We ran r²SCAN on Y12Ni6Pb (space group Im-3) and found that its number of electrons in occupied 4d states per Y atom is 2.1, its centre of gravity of the occupied Y 4d states with respect to the Fermi energy is -1.57 eV, its number of electrons in occupied 3d states per Ni atom is 8.9, its centre of gravity of the occupied Ni 3d states with respect to the Fermi energy is -2.04 eV, its number of electrons in occupied 6s states per Pb atom is 1.5 and its centre of gravity of the occupied Pb 6s states with respect to the Fermi energy is -8.83 eV.